r2SCAN+rVV10 with HSE06 band edges run on WSeS [P-3m1], Se vacancy finished: emission width at 300 K (hole capture at charge -1) = 0.18 eV
r2SCAN with HSE06 band edges run on Mg6SnO8 [Fm-3m], Mg vacancy (remark: The perfect crystal gains by a distortion that a defect or a carrier set off in another calculation, so it is probably unstable at 0 K, and these numbers are for the undistorted form) finished: emission width at 300 K (electron capture at charge -1) = 0.72 eV
r2SCAN with HSE06 band edges run on lithium indium molybdenum oxide LiInMo3O8 [P3m1], N_O center, site 3d at 0.5 0.5 0.32 finished: emission width at 300 K (electron capture at charge 0) = 0.47 eV
r2SCAN with HSE06 band edges run on lanthanum titanium oxide La2TiO5 [Pnma], v_O center, site 4c at 0.26 0.25 0.38 (remark: further charges may be stable) finished: emission width at 300 K (hole capture at charge +1) = 0.69 eV